First-principles data

formula & space group & system & functional & remark & result \\
\hline
alpha-quartz silicon dioxide & P3221 & Fe-for-Si substitution, charge +1, spin 3/2, about C2 symmetry, nucleus: Fe with 4 O at 1.69 Å, part of the defect and with the most spin & DD-PBE0 on HSE06 geometries & - & Voronoi spin population of the atom 3.247 electrons \\
4H-carborundum & - & H at an interstitial site neighboring a Cl-for-C substitution, 4H polytype, charge -1, spin 1/2, on the hexagonal site of C, about C1 symmetry, nucleus: Si with 4 C at 1.88 to 1.89 Å, 2.65 Å from the atom with the most spin & PBEsol on HSE06 geometries & - & Voronoi spin population of the atom 0.049 electrons \\
c-elemental silicon & - & substitutional In, charge 0, spin 1/2, about Cs symmetry, nucleus: Si with 3 Si at 2.33 Å and 1 In at 2.60 Å, with the most spin & HSE06 & the cell is far too small for this state & Voronoi spin population of the atom 0.158 electrons; s-orbital spin population in the atom's PAW sphere 0.004 electrons; site-projected net spin of p character (PAW sphere) 0.064 electrons; Nd↑ − Nd↓ in the atom's PAW sphere 0.002 electrons \\
monoclinic HfO2 & P21/c & In on Hf's site, charge 0, spin 1/2, about C1 symmetry, nucleus: Hf with 7 O at 2.07 to 2.18 Å, 2.07 Å from the atom with the most spin & PBEsol on HSE06 geometries & a lower, rearranged state exists & Voronoi spin population of the atom -0.012 electrons \\